DFT results

## CrMoF6 [R-3]
r2SCAN+U and HSE06 results
strongest infrared line: 514 cm-1
strongest infrared line's intensity: 1702 km/mol
total infrared intensity: 3109 km/mol
highest polar longitudinal frequency: 681 cm-1

## BaNiFeF7 [Cc]
r2SCAN+U and HSE06 results
strongest infrared line: 447 cm-1
strongest infrared line's intensity: 377 km/mol
total infrared intensity: 2689 km/mol
highest polar longitudinal frequency: 605 cm-1

## Rb2Te5 [C2/m]
r2SCAN+rVV10 and r2SCAN results
strongest infrared line: 85 cm-1
strongest infrared line's intensity: 377 km/mol
total infrared intensity: 904 km/mol
highest polar longitudinal frequency: 169 cm-1

## Sr2ZnSbAs [Cmc21]
r2SCAN+rVV10 and r2SCAN results
strongest infrared line: 154 cm-1
strongest infrared line's intensity: 284 km/mol
total infrared intensity: 1118 km/mol
highest polar longitudinal frequency: 242 cm-1